crystal, space group, system, functional, remark, result
niobium silicide Nb5Si3, I4/mcm, at 300 kelvin, DFT (r2SCAN), -, wavenumber below which vibrational modes carry 50% of the heat current 93 cm⁻¹; wavenumber below which vibrational modes carry 90% of the heat current 148 cm⁻¹
FeTa3(PO4)6, R3, -, r²SCAN+U and HSE06, -, max. longitudinal piezo coefficient e 0.08 C m⁻²; longitudinal d_max 1.8 pC/N; largest shear component of the piezoelectric strain tensor 2.5 pC/N; magnitude of the hydrostatic piezoelectric coefficient d_h 0.1 pC/N; largest longitudinal open-circuit electric field per unit uniaxial stress 22.2 mV m/N; highest thickness coupling coefficient k_t² 0.1 %
stannite Cu2CdGeS4, -, -, DFT (r2SCAN), -, peak center of the strongest Raman line 337 cm⁻¹; % of total integrated Raman intensity in the dominant peak 61; Raman efficiency of the strongest peak 24000 ×10⁻⁹ per cm per sr; Raman scattering efficiency dS/dΩ summed over all modes 40000 ×10⁻⁹ per cm per sr; orientationally averaged clamped-ion permittivity 8.14
barium bismuth oxide BaBi2O4, C2/m, electrons, HSE06 + SOC, -, thermoelectric power (TEP) at room temperature with doping of 1e+18 per cubic centimetre -514 μV K⁻¹; thermoelectric power (TEP) at room temperature with doping of 1e+19 per cubic centimetre -318 μV K⁻¹; thermoelectric power (TEP) at room temperature with doping of 1e+20 per cubic centimetre -141 μV K⁻¹; thermoelectric power (TEP) at room temperature with doping of 1e+21 per cubic centimetre -22 μV K⁻¹
LiSrC3O3N3, C2/c, -, DFT (r2SCAN), -, √⟨u_a²⟩ of C at 298 K 0.082 Å; square root of the b-axis mean-square displacement of C at 298 K 0.081 Å; 298 K rms displacement ⟨u_c²⟩^(1/2) of carbon atoms 0.101 Å; √⟨u_a²⟩ of O at 298 K 0.093 Å; square root of the b-axis mean-square displacement of O at 298 K 0.092 Å; 298 K rms displacement ⟨u_c²⟩^(1/2) of oxygen atoms 0.131 Å
PbFCl-type BaHBr, -, at 600 kelvin, r²SCAN+rVV10, -, wavenumber below which vibrational modes carry 50% of the heat current 54 cm⁻¹; wavenumber below which vibrational modes carry 90% of the heat current 98 cm⁻¹
barium lanthanum zinc oxide BaLa2ZnO5, I4/mcm, at 300 kelvin, DFT (r2SCAN), -, median mean free path of heat-carrying phonons 15 nm; median v_g of heat-carrying phonons 2.4 km/s; median relaxation time of heat-carrying phonons 6.3 ps
cobalt manganese titanium sulfide CoMn2Ti2S8, C2/m, at 600 kelvin, DFT (r2SCAN), "metallic, and in good metals electrons carry most of the heat; the lattice part leaves out scattering by electrons, so may be too high", κ_L ∥ a (within one 100 nm grain) 0.87 W m⁻¹ K⁻¹; lattice thermal conductivity along the b axis within a single 100 nm grain 1.9 W m⁻¹ K⁻¹; κ_L along c in a single 100 nm grain 1.1 W m⁻¹ K⁻¹